Calculated properties

Q: What does r2SCAN meta-GGA give for tetragonal Pt$_5$ZnP [P4/mmm, no. 123]?
A: The 300 K resistivity of 8-nm-wide square nanowires calculated with the r²SCAN functional is 35.3 μΩ cm.